Relaxed structures from a DFT study of Si on Al's site at the As core of the 90° Shockley partial in AlAs (F-43m)

They can include metastable forms and reference structures, such as a clean host or a free molecule. Learned potentials proposed many of the starting structures, and made any amorphous part.

The defect in the dipole's cell (Al287As288Si, net moment 1 μB), relaxed in r2SCAN:
576
Lattice="19.6482 -19.728 0.0167 22.0094 19.728 -0.0284 0 0 16.0645" pbc="T T T"
As 10.986 -10.305 0.01
Al 20.297 -9.458 0.004
As 20.341 -6.995 0.005
As 27.232 -6.991 0.008
Al 22.662 -6.159 0.005
Al 29.544 -6.211 0.021
Al 8.615 -6.137 0.011
As 29.609 -3.761 0.037
As 8.524 -3.677 0.014
As 22.788 -3.698 0.007
Al 3.821 -2.861 0.001
Al 18.216 -2.881 0.001
Al 25.11 -2.856 0.002
As 25.408 -0.402 0.001
Al 1.109 0.423 0.001
Al 7.93 0.407 0.041
As 21.188 2.872 0.001
As 28.155 2.875 0.02
Al 23.516 3.715 0.005
Al 16.69 3.758 0.002
As 30.62 6.116 0.03
As 16.756 6.197 0.004
As 23.63 6.175 0.001
Al 32.971 6.922 -0.017
Al 19.053 7.003 -0.002
Al 25.959 6.997 0.007
As 12.155 9.436 -0.015
As 19.071 9.452 -0.004
As 25.997 9.46 -0.004
Al 14.459 10.225 0.019
Al 21.37 10.285 -0.011
Al 28.326 10.279 0.003
As 28.302 12.746 -0.014
Al 16.729 13.468 -0.011
Al 23.636 13.569 -0.022
Al 31.921 -3.016 0.144
As 3.446 -0.414 0.069
Al 30.55 3.633 0.07
As 14.436 12.666 0.053
Al 13.975 0.618 0.254
As 32.292 -0.588 0.445
Al 11.649 0.612 1.358
As 34.75 -0.549 1.697
Al 12.196 -6.079 1.947
As 12.264 -3.589 1.856
As 10.965 2.937 1.923
As 16.986 -16.839 2.007
Al 19.299 -16.012 2.013
As 19.172 -13.557 2.01
As 26.066 -13.518 1.992
Al 14.467 -12.79 2.009
Al 21.484 -12.734 2.013
As 14.472 -10.303 2.005
As 21.452 -10.276 2.011
As 28.342 -10.26 1.998
Al 16.809 -9.465 2.012
Al 30.659 -9.503 2.008
Al 9.83 -9.422 2.021
Al 23.759 -9.442 2.013
As 30.659 -7.072 2.015
As 16.858 -6.993 2.017
As 23.791 -6.986 2.013
As 9.847 -6.923 2.013
Al 19.196 -6.171 2.016
Al 26.102 -6.174 2.012
As 5.04 -3.668 2.017
As 19.33 -3.707 2.023
As 26.192 -3.716 2.011
Al 35.169 -2.994 1.967
Al 21.67 -2.865 2.016
Al 28.5 -2.921 2.021
Al 14.706 -2.83 1.983
As 28.772 -0.463 1.973
As 21.969 -0.411 2.022
Al 17.55 0.404 2.031
Al 24.299 0.444 2.005
Al 39.356 0.448 1.991
As 4.226 2.873 1.996
As 17.766 2.862 2.008
As 24.658 2.891 2.022
Al 34.174 3.515 2
Al 20.069 3.703 2.014
Al 27.021 3.707 2.036
Al 6.485 3.763 1.962
Al 13.228 3.805 1.967
As 34.146 6.03 1.975
As 13.294 6.238 2.003
As 20.178 6.161 2.007
As 27.121 6.173 2.022
Al 8.711 7.03 1.957
Al 15.605 6.99 2.009
Al 22.486 7.002 2.01
Al 29.472 6.965 2.043
As 15.617 9.43 2.019
As 22.524 9.464 2
As 29.51 9.451 2.013
Al 17.915 10.247 2.007
Al 24.84 10.295 2.002
As 17.883 12.697 2.002
As 24.816 12.76 1.99
Al 20.167 13.548 1.987
Al 27.136 13.595 1.995
As 20.059 16.01 1.97
Al 22.344 16.849 1.971
As 22.019 19.306 1.977
Al 32.949 -6.27 2.095
Al 7.364 -2.796 2.053
As 15.277 -0.432 2.054
Al 4.652 0.429 2.052
As 31.735 2.753 2.098
As 32.909 -3.826 2.199
As 7.033 -0.346 2.182
Al 31.06 0.358 2.345
As 11.8 -0.398 3.668
Al 35.826 0.424 3.813
Al 11.203 -2.774 3.922
As 38.183 -0.427 3.925
Al 9.852 3.805 3.939
As 20.449 -16.85 4.021
Al 22.749 -16.02 4.027
As 15.68 -13.565 4.015
As 22.631 -13.565 4.021
Al 18.006 -12.741 4.019
Al 24.927 -12.734 4.015
As 10.994 -10.299 4.02
As 17.983 -10.279 4.018
As 24.888 -10.284 4.018
Al 20.305 -9.455 4.02
Al 27.19 -9.482 4.011
Al 13.316 -9.422 4.005
As 20.349 -6.995 4.02
As 27.191 -7.045 4.019
As 13.342 -6.928 3.987
Al 29.508 -6.327 4.022
Al 22.666 -6.159 4.021
Al 15.702 -6.141 4.023
Al 8.691 -6.021 4.024
As 29.495 -3.911 4.009
As 36.3 -3.76 3.997
As 15.807 -3.67 4.033
As 22.792 -3.7 4.022
As 8.723 -3.5 4.031
Al 3.809 -2.868 4.017
Al 18.192 -2.866 4.031
Al 25.111 -2.87 4.02
As 3.478 -0.414 4.028
As 25.389 -0.413 4.015
Al 1.15 0.427 3.999
Al 14.089 0.398 4.008
Al 27.7 0.417 3.955
As 28.199 2.847 4.043
As 14.32 2.866 3.96
As 21.191 2.876 4.029
As 35.466 2.854 3.984
As 7.56 3.014 3.998
Al 16.621 3.686 4
Al 23.519 3.722 4.029
Al 37.799 3.705 3.978
As 16.723 6.14 4.012
As 9.854 6.246 3.959
As 23.638 6.185 4.02
Al 32.989 6.93 3.995
Al 12.152 7.031 4.002
Al 19.027 6.969 4.012
Al 25.968 7.016 4.024
As 19.061 9.423 4.009
As 12.152 9.464 4.016
As 26.019 9.487 4.011
Al 14.469 10.216 4.028
Al 21.36 10.271 4.007
Al 28.353 10.325 4.012
As 21.327 12.731 3.995
As 28.364 12.812 3.999
Al 16.73 13.509 4.004
Al 23.631 13.562 3.996
As 23.517 16.021 3.983
Al 18.903 16.845 3.969
As 18.564 -0.421 4.088
Al 20.9 0.423 4.061
Al 30.621 3.606 4.113
As 30.642 6.096 4.059
As 14.458 12.65 4.056
Al 31.715 -3.04 4.212
Al 8.05 0.618 4.269
As 31.201 -0.623 4.713
Al 10.384 0.63 5.353
As 28.923 -0.602 5.815
As 34.863 -0.481 5.824
Al 39.342 0.427 5.941
As 10.966 2.958 5.928
As 16.964 -16.85 6.016
Al 19.282 -16.023 6.027
As 19.169 -13.564 6.029
As 26.063 -13.516 6.04
Al 14.511 -12.731 6.025
Al 21.481 -12.74 6.031
As 14.495 -10.259 6.014
As 21.449 -10.281 6.03
As 28.34 -10.263 6.022
Al 30.651 -9.488 6.044
Al 9.832 -9.421 6.029
Al 16.829 -9.447 6.026
Al 23.755 -9.449 6.025
As 16.876 -6.983 6.021
As 23.785 -6.996 6.03
As 9.847 -6.923 6.029
Al 19.213 -6.165 6.03
Al 26.097 -6.198 6.032
Al 12.195 -6.085 6.016
As 5.021 -3.693 6.019
As 19.351 -3.706 6.029
As 26.176 -3.747 6.033
As 12.254 -3.592 6.016
Al 28.492 -3.022 6.015
Al 21.693 -2.865 6.038
Al 35.145 -2.945 5.989
Al 7.337 -2.818 6.023
Al 24.365 0.442 6.048
As 4.223 2.879 6.029
As 17.726 2.862 6.023
As 24.671 2.893 6.035
Al 20.048 3.696 6.029
Al 27.029 3.707 6.03
Al 34.275 3.685 6.028
Al 6.49 3.766 6.03
Al 13.245 3.751 5.951
As 13.286 6.195 6
As 20.164 6.155 6.025
As 27.127 6.174 6.029
As 34.198 6.152 6.009
Al 8.713 7.023 5.981
Al 15.595 6.971 6.016
Al 22.478 6.996 6.024
Al 29.474 6.983 6.043
As 15.615 9.412 6.03
As 22.518 9.458 6.017
As 29.509 9.465 6.021
Al 17.913 10.237 6.011
Al 24.835 10.287 6.017
As 17.889 12.686 5.997
As 24.808 12.749 6.006
Al 20.17 13.55 6
Al 27.128 13.578 6.001
As 20.063 16.012 5.977
Al 22.346 16.858 5.989
As 22.04 19.318 5.973
As 30.648 -7.053 6.053
Al 32.956 -6.301 6.078
As 32.929 -3.867 6.129
Al 14.666 -2.834 6.061
As 6.805 -0.408 6.131
As 14.997 -0.377 6.146
As 22.038 -0.416 6.053
Al 4.513 0.421 6.079
Al 17.394 0.416 6.077
As 31.945 2.826 6.127
Al 32.642 0.442 6.366
As 10.358 -0.387 7.695
Al 35.984 0.385 7.82
Al 10.869 -2.812 7.944
Al 9.874 3.794 7.94
As 20.434 -16.851 8.042
Al 22.732 -16.018 8.047
As 15.679 -13.565 8.035
As 22.633 -13.556 8.041
Al 18.004 -12.738 8.04
Al 24.92 -12.689 8.034
As 10.993 -10.275 8.045
As 17.983 -10.273 8.038
As 24.901 -10.241 8.036
Al 13.328 -9.441 8.028
Al 20.307 -9.45 8.04
Al 27.211 -9.437 8.03
As 13.373 -6.965 8.007
As 20.355 -6.986 8.042
As 27.24 -6.985 8.041
Al 15.725 -6.162 8.034
Al 22.677 -6.153 8.044
Al 8.626 -6.129 8.042
As 36.307 -3.81 7.97
As 8.54 -3.661 8.046
As 15.859 -3.7 8.032
As 22.819 -3.69 8.046
Al 3.825 -2.86 8.039
Al 18.226 -2.88 8.042
Al 25.151 -2.855 8.048
As 18.578 -0.432 8.041
As 25.597 -0.409 7.989
As 38.29 -0.439 7.956
Al 20.913 0.42 8.045
Al 27.997 0.422 7.994
As 35.47 2.818 8.016
As 7.632 2.892 8.018
As 21.185 2.874 8.036
As 28.243 2.87 8.012
As 14.343 3.026 8.016
Al 16.668 3.745 8.031
Al 23.518 3.716 8.037
Al 37.79 3.697 8.009
As 30.648 6.125 8.044
As 9.852 6.23 7.989
As 16.735 6.185 8.033
As 23.63 6.177 8.034
Al 12.156 7.003 8.011
Al 19.039 6.997 8.03
Al 25.962 6.996 8.036
Al 32.989 6.96 8.024
As 12.152 9.439 8.028
As 19.063 9.448 8.027
As 26.001 9.462 8.027
Al 14.467 10.203 8.038
Al 21.364 10.283 8.023
Al 28.33 10.288 8.029
As 21.329 12.742 8.014
As 28.309 12.757 8.017
Al 16.735 13.475 8
Al 23.635 13.572 8.014
As 23.525 16.031 8.002
Al 18.903 16.826 7.984
Al 29.552 -6.194 8.059
As 29.623 -3.731 8.059
As 3.457 -0.412 8.107
Al 1.114 0.422 8.051
Al 7.994 0.432 8.088
Al 30.64 3.641 8.093
As 14.451 12.636 8.059
Al 31.956 -3.026 8.194
Al 14.07 0.628 8.199
As 32.545 -0.623 8.604
Al 11.518 0.641 9.57
As 34.828 -0.646 9.703
As 12.258 -3.605 9.903
As 16.963 -16.855 10.041
Al 19.276 -16.02 10.049
As 19.17 -13.561 10.047
As 26.064 -13.511 10.027
Al 14.471 -12.777 10.044
Al 21.482 -12.733 10.048
As 14.479 -10.291 10.042
As 21.458 -10.273 10.046
As 28.337 -10.257 10.036
Al 16.815 -9.458 10.048
Al 23.766 -9.433 10.048
As 23.811 -6.976 10.049
Al 12.195 -6.095 9.988
Al 35.173 -3.074 9.991
Al 14.687 -2.855 10.017
As 22.056 -0.409 10.043
Al 17.504 0.417 10.05
Al 24.431 0.425 10.02
Al 39.305 0.419 10.006
As 4.232 2.875 10.032
As 17.746 2.87 10.04
As 24.685 2.882 10.032
As 10.956 2.98 9.969
Al 34.169 3.561 10.029
Al 20.06 3.707 10.042
Al 27.05 3.685 10.037
Al 6.488 3.772 10.003
Al 13.233 3.817 10.038
As 34.15 6.066 10.021
As 13.29 6.243 10.04
As 20.169 6.164 10.039
As 27.134 6.158 10.035
Al 8.708 7.033 9.996
Al 15.605 6.989 10.047
Al 22.482 7.003 10.04
As 22.52 9.466 10.034
As 29.511 9.457 10.037
Al 17.91 10.252 10.036
Al 24.839 10.296 10.033
As 17.874 12.702 10.027
As 24.815 12.761 10.025
Al 20.159 13.549 10.02
Al 27.137 13.597 10.029
As 20.047 16.006 10.003
Al 22.329 16.853 10.006
As 21.989 19.306 10.014
Al 30.647 -9.493 10.05
Al 9.832 -9.422 10.062
As 30.642 -7.059 10.064
As 16.867 -6.985 10.054
As 9.845 -6.923 10.052
Al 32.958 -6.345 10.104
Al 19.208 -6.165 10.051
Al 26.123 -6.153 10.051
As 5.043 -3.664 10.055
As 19.352 -3.7 10.058
As 26.247 -3.693 10.056
Al 21.7 -2.859 10.053
Al 28.566 -2.884 10.081
Al 7.369 -2.792 10.088
As 15.183 -0.426 10.092
As 28.945 -0.435 10.065
Al 4.657 0.431 10.088
As 31.746 2.809 10.134
Al 29.478 6.974 10.054
As 15.614 9.426 10.052
As 32.94 -3.94 10.189
As 7.055 -0.337 10.208
Al 31.258 0.385 10.397
As 11.813 -0.418 11.781
As 38.071 -0.435 11.937
As 20.447 -16.851 12.049
As 15.656 -13.603 12.047
Al 13.315 -9.43 12.046
Al 27.205 -9.444 12.048
As 13.343 -6.934 12.028
As 36.29 -3.783 12.046
Al 11.189 -2.804 11.97
As 3.447 -0.416 12.048
Al 35.607 0.305 11.959
Al 1.114 0.421 12.032
As 35.402 2.772 12.013
As 14.323 2.877 12.016
As 21.194 2.874 12.043
As 7.558 3.02 12.037
Al 16.627 3.696 12.05
Al 23.528 3.712 12.041
Al 37.741 3.656 12.008
Al 9.847 3.81 12.021
As 9.853 6.248 11.998
As 23.642 6.177 12.041
Al 32.987 6.917 12.047
Al 12.151 7.031 12.047
Al 19.026 6.976 12.048
Al 25.973 7.005 12.041
As 19.055 9.43 12.042
As 12.15 9.462 12.048
As 26.02 9.478 12.037
Al 21.356 10.275 12.042
Al 28.352 10.319 12.042
As 21.318 12.735 12.032
As 28.362 12.807 12.032
Al 16.722 13.497 12.04
Al 23.623 13.563 12.029
As 23.504 16.022 12.017
Al 18.877 16.855 11.996
Al 22.745 -16.015 12.058
As 22.634 -13.557 12.054
Al 17.985 -12.76 12.052
Al 24.93 -12.718 12.052
As 10.995 -10.307 12.064
As 17.977 -10.293 12.051
As 24.902 -10.263 12.053
Al 20.302 -9.459 12.053
As 20.358 -6.996 12.053
As 27.229 -6.996 12.06
Al 22.678 -6.152 12.056
Al 29.538 -6.214 12.073
Al 15.7 -6.139 12.056
Al 8.687 -6.026 12.064
As 29.601 -3.772 12.087
As 15.804 -3.664 12.066
As 22.825 -3.693 12.057
As 8.713 -3.504 12.071
Al 3.798 -2.868 12.052
Al 18.191 -2.865 12.055
Al 25.154 -2.852 12.066
As 18.539 -0.416 12.093
As 25.501 -0.403 12.061
Al 14.091 0.417 12.11
Al 20.899 0.42 12.051
Al 27.854 0.422 12.088
As 28.184 2.873 12.072
Al 30.57 3.662 12.13
As 16.721 6.149 12.053
As 30.629 6.136 12.08
Al 14.469 10.208 12.07
As 14.454 12.634 12.097
Al 31.884 -2.949 12.174
As 32.362 -0.584 12.298
Al 8.042 0.623 12.313
Al 10.351 0.618 13.444
Al 39.26 0.41 13.934
As 16.957 -16.864 14.032
As 14.474 -10.308 14.047
As 5.013 -3.701 14.049
As 22.014 -0.418 14.05
Al 24.34 0.44 14.042
As 10.98 2.946 13.983
Al 34.161 3.496 14.042
Al 13.264 3.745 14.032
As 13.289 6.191 14.037
Al 8.711 7.028 14.018
Al 22.484 6.991 14.05
As 22.519 9.453 14.046
Al 24.836 10.28 14.045
As 17.88 12.689 14.041
As 24.804 12.742 14.034
Al 20.157 13.559 14.037
Al 27.123 13.57 14.034
As 20.039 16.025 14.015
Al 22.327 16.859 14.023
As 21.982 19.317 14.014
Al 19.276 -16.029 14.051
As 19.162 -13.57 14.059
As 26.062 -13.513 14.072
Al 14.463 -12.796 14.054
Al 21.477 -12.738 14.062
As 21.453 -10.277 14.062
As 28.342 -10.257 14.053
Al 16.809 -9.472 14.055
Al 30.65 -9.478 14.071
Al 9.83 -9.426 14.066
Al 23.762 -9.434 14.057
As 16.865 -7.001 14.05
As 23.805 -6.977 14.064
As 30.652 -7.043 14.08
As 9.845 -6.927 14.066
Al 32.957 -6.282 14.116
Al 19.203 -6.174 14.056
Al 26.119 -6.151 14.067
Al 12.192 -6.084 14.053
As 19.342 -3.713 14.052
As 26.242 -3.693 14.079
As 12.253 -3.59 14.059
Al 21.684 -2.868 14.055
Al 28.561 -2.872 14.091
Al 35.175 -2.936 14.063
Al 7.324 -2.813 14.063
Al 14.666 -2.809 14.096
As 34.789 -0.508 14.106
As 6.753 -0.412 14.138
As 28.952 -0.431 14.123
Al 4.479 0.419 14.093
Al 17.379 0.415 14.109
As 31.741 2.777 14.148
As 4.216 2.88 14.056
As 17.743 2.86 14.056
As 24.658 2.891 14.059
Al 20.059 3.694 14.052
Al 27.01 3.717 14.068
Al 6.482 3.768 14.07
As 34.152 6.019 14.056
As 20.171 6.155 14.053
As 27.118 6.18 14.06
Al 15.595 6.977 14.064
Al 29.463 6.985 14.08
As 15.612 9.42 14.077
As 29.505 9.465 14.057
Al 17.911 10.241 14.051
As 32.946 -3.862 14.166
As 14.996 -0.36 14.229
Al 31.371 0.316 14.281
As 10.22 -0.413 15.722
Si 35.961 0.322 15.942
As 13.369 -6.978 16.037
As 36.296 -3.82 16.045
Al 10.84 -2.796 15.97
As 38.247 -0.409 16.034
Al 27.739 0.435 16.035
As 35.494 2.716 16.044
As 7.626 2.882 16.045
Al 37.807 3.669 16.029
Al 9.875 3.781 15.993
As 9.852 6.223 16.017
Al 12.156 7 16.045
As 21.33 12.744 16.042
As 23.522 16.029 16.027
Al 18.879 16.816 16.035
As 20.433 -16.851 16.064
Al 22.73 -16.017 16.074
As 15.661 -13.596 16.064
As 22.631 -13.557 16.07
Al 17.991 -12.754 16.067
Al 24.918 -12.691 16.066
As 17.971 -10.288 16.067
As 24.899 -10.243 16.067
Al 13.317 -9.458 16.056
Al 27.208 -9.44 16.06
Al 15.718 -6.167 16.061
As 15.854 -3.706 16.058
As 18.581 -0.437 16.057
Al 20.899 0.421 16.053
As 14.405 3.015 16.053
